Calculated properties

HSE06 ΔSCF on r²SCAN geometries predicts that an O atom (of a hydroxyl; neighbours Zn at 2.02 Å (which has 5 O), In at 2.19 Å (6 O), In at 2.56 Å (5 O); H at 0.981 Å; 0.98 Å from the defect) at two interstitial H from a split H2 (charge 0; as one H on metal and a hydroxyl; the metals nearest to either H are In at 1.7 Å, Zn at 2.5 Å, Ga at 2.6 Å, In at 2.6 Å and Ga at 3.0 Å) in amorphous oxide with a metal composition of In:Ga:Zn = 2:1:1 (remark: a learned potential made the glass; the structure isn't a minimum in HSE06) has an O 1s core-level binding energy shift relative to the O average in the defect-free film of 1.49 eV. rev-vdW-DF2 gives WF6 adsorbed on bare RuO2(110) (coverage 0.85 per nm², intact) (remark: partly dissociated, with a bond stretched by over 18%) a shortest bond from adsorbate W to surface O of 1.95 angstrom. r²SCAN+rVV10 gives the etch step CH3Cl(g) → CH3 (on 3 Ti) + Cl (on 3 Ti) (CH3Cl breaking its C-Cl bond) on clean titanium-terminated TiN(111) surface (0.93 nm² cell) (remark: its electronic state is in doubt; r2SCAN+rVV10's magnetism here may be an artefact) a ZPE contribution to the adsorption energy of the unreacted adsorbed state of 0.02 eV and a zero-point vibrational energy correction to the reaction energy, separated reactants to product of -0.06 eV. rev-vdW-DF2 predicts that the reaction Pt(CH3)3(Cp)* → Pt(cyclo[CCHCHCHCH])(CH3)3* + H* on Si-terminated PtSi(011) (axes b < a < c) precovered with 17.7 Pt per nm² (1.58 nm² cell) (remark: this method missed its lab check on clean surfaces' barriers; an adsorbed state may be short-lived; the surface itself rearranges) has a barrier height from the adsorbed reactant to the transition state of 0.96 eV. r2SCAN gives a Zn atom (neighbours O at 1.92, 1.93 and 1.95 Å; H at 1.68 Å; nearest metal In at 2.99 Å; 1.68 Å from the defect) at an O vacancy holding two H (charge 0; as two H on metals; the missing O was bonded to 2 In and 1 Zn; nearest metals Zn at 1.8 Å, In at 1.9 Å, In at 2.4 Å, In at 3.1 Å and Zn at 3.6 Å) in amorphous In-Zn-O with In:Zn = 1:2 (remark: such values missed their lab check; a learned potential made the glass) a zinc-67 quadrupolar coupling C_Q of 15.0 MHz and a quadrupolar asymmetry of 0.74. HSE06 predicts that the C–O complex (C_Si–O_C) in 4H-silicon carbide [No. 186] (4H polytype, charge +1, spin 1/2, on the hexagonal site of C and the quasi-cubic site of Si, about Cs symmetry, nucleus: Si with 4 C at 1.87 to 1.91 Å, 2.67 Å from the atom with the most spin, mean of 2 alike) (remark: the isotropic part lacks core polarization) has a ²⁹Si Fermi contact term of -71.5 MHz and an anisotropic HF interaction constant b for ²⁹Si (defined by A∥ = a + 2b) of -4.45 MHz. r²SCAN+rVV10 gives the band of the symmetric Si-C stretch of CH3 bonded to Si (mixed with the symmetric Si-O stretch of O bonded to two Si; one mode per cell) at the reacting site before the step O-SiMe3* + ZnEt2 → O-ZnEt* + SiMe3Et (earlier: SiMe3(NMe2) binds at O-H and loses NMe2 as HNMe2) on α-cristobalite SiO2(101) surface with 4.9 single silanol groups per nm² (1.6 nm² cell) (remark: less sure, as it couples to atoms that were held) a proportion of the band due to the named motion of 72 %. RPBE//rev-vdW-DF2 predicts that atomic Cl adsorbed on Co/Si-terminated CoSi(100) precovered with 6.8 CH3 per nm² (1.17 nm² cell) (remark: the same calculation in rev-vdW-DF2 missed its lab check on clean surfaces) has an E_ad (negative = bound) of -2.39 eV and a shift in adsorption energy vs. the clean surface (positive if weaker) of 0.62 eV. harmonic transition-state theory on r²SCAN+rVV10//rev-vdW-DF2 gives the reaction Ti(CH3)Cl3* + H* → TiCl3* + CH4* on Al-terminated γ-TiAl(110) precovered with 8.8 H per nm² (1.37 nm² cell) (remark: the same calculation in rev-vdW-DF2 missed its lab check on clean surfaces' barriers; the energy of spin polarization is rev-vdW-DF2's; the slab's lower magnetic state isn't used; may be too fast, as any rise to the separated fragments isn't counted) a log10(k_f/s⁻¹) at 200 °C, per site at unit coverages of 4.1, a log10(k_f/s⁻¹) at 300 °C, per site at unit coverages of 5.8 and a log10(k_f/s⁻¹) at 400 °C, per site at unit coverages of 7.0. rev-vdW-DF2 predicts that the band of the C-H stretch of CH3 bonded to N (the lower in wavenumber of 2 such; 2 modes per cell) at the reacting site before the step NMe2* → MeN=CH2* + H* (earlier: NMe2 is adsorbed alone) on clean Ru(0001) (1.0 nm² cell) (remark: not checked against measurements) has an IR intensity per cell with the field normal to the surface of 16 km/mol. PBE0-D3(BJ)/SMD//B3LYP-D4 predicts that the aqueous cleavage of the Si-N bond of SiH3-NHSiH3 (a cluster model of hydrogen-rich nitride or polysilazane) by F⁻ (3 further explicit waters, etchant at 1 mol/L, associative path) (remark: this method missed its lab check; the change with temperature is unreliable; rough, as its top isn't a saddle; ωB97M-V's Si-N barriers are far below those from measured etch rates) has a per-bond log10 TST rate (rate in s⁻¹) for 1 M etchant at T = 80 °C of -0.5. RPBE//rev-vdW-DF2 gives the reaction SiBr2* → SiBr* + Br* on Si-terminated HfSi(210) (axes b < c < a) (remark: not checked against measurements) a reaction energy for separately adsorbed reactants and products of -0.34 eV.